- CuAlSiSe$_{4}$ [No. 82]: DD-r2SCANH theoretical min. direct gap 3.466 eV